DFT results

hybrid DFT (HSE06) predicts that Y2SeSTe (Imm2) has a bulk modulus of 45 GPa.

DFT (PBEsol) predicts that ordered ZrIn₀.₅Al₀.₅ (No. 119) has a density of states within about 0.4 eV of the Fermi level of 0.640 states/eV per atom.

PET-OMAD-S (machine-learned potential) predicts that Hf substituting for Nb (4-fold site) in Nb5Si3 (Fmmm) (1 in 20) has a substitution energy of 0.00 eV.

DFT (PBEsol) predicts that Mg₃IrO₆ (No. 148) (remark: not the ground state; doubtful: the moment doesn't fit the electron count, so bands are partly filled on this k-mesh) has a density of states within about 0.4 eV of the Fermi level of 0.355 states/eV per atom, a spin polarisation near the Fermi level of -1.12 % and a largest spin moment on one atom of 1.196 μB.

SG4 predicts that the neutral rhodium vacancy (VRh) in Sr₂Rh₃Sn (No. 166) (24-atom cell) has a density of states within about 0.4 eV of the Fermi level of 0.656 states/eV per atom.

DFT (r2SCAN) predicts that a phosphorus atom occupying a sulfur lattice site (P_S) in K₂CuVS₄ (No. 70) (1 in 16) has a net spin moment of the cell of 1 μB and a largest spin moment on one atom of 0.307 μB.

DFT-LDA gives the (010) face of InAl₃P₂As₂ (No. 8) (4.0 Å film) an ionization potential of 5.86 eV.

DFT-LDA predicts that BaPdO₃ (No. 12) (remark: doubtful: it includes the strain energy of another functional's geometry) has an energy of formation of -1.76 eV per atom.

vdW-DF3-opt1 gives a silicon atom occupying an arsenic lattice site (SiAs) (9-fold site) in YRu₆As₄ (No. 187) (1 in 12) a density of states within about 0.4 eV of the Fermi level of 0.613 states/eV per atom.

DFT (PBEsol) gives the neutral oxygen vacancy (VO) in Ba₅Au₂O₈ (No. 139) (30-atom cell, from the pure elements) a defect formation energy of 2.48 eV.

hybrid DFT (HSE06) predicts that a sheet of NbFe2Te3 (P21/m) (1 layer) (remark: doubtful: it includes the strain energy of another functional's geometry) has an energy of formation of -0.34 eV per atom.

DFT-LDA predicts that the (110) surface of AuCu4 (I4/m) (12.4 Å film) (remark: doubtful: it includes the strain energy of another functional's geometry) has a surface energy of 2.27 J/m². In the lab, Cu0.8Au0.2 (alloy) shows a mean surface energy of 1.16 J/m² (1123 K).

DFT (r2SCAN) gives a neutral Ba vacancy (3-fold site) in Ba2GaSnP (P-1) (30-atom cell) (remark: doubtful: the moment doesn't fit the electron count, so bands are partly filled on this k-mesh) a net spin moment of the cell of 1.005 μB and a largest spin moment on one atom of 0.180 μB.

DFT (r2SCAN) gives the (112̄0) face of BaPdP (No. 194) (6.2 Å film) a mean distance to the nearest neighbour of 2.653 Å, a distance between the film's outermost nuclei of 4.431 Å and a shortest distance between two atoms of 2.320 Å.

SOGGA gives SrAu₃Sn₃ (No. 59) (remark: doubtful: it includes the strain energy of another functional's geometry) an energy of formation of -0.47 eV per atom.

MACE-MPA-0 (machine-learned potential) predicts that V₃Cr₃W₂ (No. 166) has a transverse speed of sound in a polycrystal of 3.126 km/s and an elastic Debye temperature of 437.7 K.